First-principles data

RPBE//rev-vdW-DF2 run on CO adlayer on the Ru(10-11) surface, in-plane cell area 0.93 nm² finished: average adsorption energy per adsorbate at a coverage of 1.1 nm⁻² (negative if bound) = -1.63 eV, average adsorption energy per adsorbate at a coverage of 4.3 nm⁻² (negative if bound) = -1.62 eV, average adsorption energy per adsorbate at a coverage of 7.6 nm⁻² (negative if bound) = -1.54 eV, average adsorption energy per adsorbate at a coverage of 9.7 nm⁻² (negative if bound) = -1.48 eV, average adsorption energy per adsorbate at a coverage of 11.9 nm⁻² (negative if bound) = -1.28 eV, average adsorption energy per adsorbate at a coverage of 15.1 nm⁻² (negative if bound) = -0.92 eV
ωB97M-V without VV10//ωB97X-D3(BJ) run on gaseous Rh(CO)3, name: tricarbonylrhodium (remark: not checked against measurements) finished: static electronic polarizability (αxx + αyy + αzz)/3 = 12.6 Å^3
ωB97M-V/SMD//B3LYP-D4 run on first transition state in the aqueous cleavage of the Si-O bond of Si(CH2SiH3)(OH)2-OSiH3 (a cluster model of a low-k film or a silane's monolayer) by water, 3 further explicit waters, in pure water, associative path; at this point: Si-O forms and 2 H transfers finished: Si-O Wiberg bond order (bond to the leaving group) = 0.54, IAO partial charge of the central Si = 1.76 e, IAO charge on the leaving O = -1.04 e, Wiberg bond order (WBO) of the forming silicon–oxygen bond = 0.49
LC-ωPBE-D3(BJ)/SMD//B3LYP-D4 run on aqueous etching reaction in which HF acts with H3PO4 to split the Si–N bond of Si(NH2)2F-NHSiH3 (a model cluster for Si3N4), associative reaction path, 1 M etchant as a preformed complex, 3 added explicit waters (remark: this method missed its lab check; the change with temperature is unreliable; probably overstates the barrier, as another protonated group would leave first; ωB97M-V's Si-N barriers are far below those from measured etch rates) finished: log10 k (Eyring, per bond, k in s⁻¹, 80 °C, 1 M preassociated etchant) = 6.3, log10 k (Eyring, per bond, k in s⁻¹, 160 °C, 1 M preassociated etchant) = 7.7
CCSD(T)//ωB97X-D3(BJ) run on gaseous SiH(OH)3, name: trihydroxysilane (remark: not checked against measurements) finished: vertical IE = 12.11 eV, adiabatic ionization energy (AIE) = 10.71 eV
r²SCAN + Landauer transport run on Σ9 (111)/(-1-15)[1-10] asymmetric tilt grain boundary in bcc Nb (remark: this method missed its lab check; may not be converged) finished: AR = 0.806 fΩ m², mean electron reflectivity seen from the (111) grain = 60.0 %, mean electron reflectivity seen from the (-1-15) grain = 61.1 %, ballistic Landauer conductance per unit area = 0.7505 ×10¹⁵ S/m²
r2SCAN meta-GGA run on InGaZnO4 (space group No. 10), pair made of aluminum incorporated on the gallium sublattice and a native oxygen interstitial, cation-ordered structure, lowest-energy configuration for each charge state (remark: not checked against measurements) finished: relaxation volume for q = +2, EF at the VBM = 13.1 Å^3, relaxation volume at charge +2, Fermi level at the bottom of the conduction band = 19.4 Å^3, dΔE_f/dε for (001) in-plane biaxial strain (positive in tension), q = +2, εF = 0 at the VBM = 45 meV/%, first derivative of the defect formation energy with respect to tensile strain, [100] uniaxial stress, q = +2, Fermi level pinned at the top of the valence band = -79 meV/%
PBE0-D3(BJ)/SMD//B3LYP-D4 run on Si–O scission by 2 HF(aq) in the SiF3-OSi(OH)3 cluster representing SiO2, associative reaction path, 1 M etchant as a preformed complex, 3 added explicit waters (remark: this method missed its lab check) finished: reactant-complex free energy at 25 °C, referenced to the free reactants = 17.8 kJ/mol, relative Gibbs energy of TS1 (Si-F bond forming and H transfer, 25 °C, separated reactants taken as zero) = 36.4 kJ/mol, Gibbs energy change from the separated reactants to the first intermediate (adduct) at 25 °C = 0.8 kJ/mol, ΔG(TS2, Si–F formation + H transfer) vs. separated reactants at 25 °C = 40.8 kJ/mol, ΔG of the second intermediate vs. separated reactants (adduct, 25 °C) = 13.5 kJ/mol, ΔG(separated reactants → H-transfer TS3) at 25 °C = 18.9 kJ/mol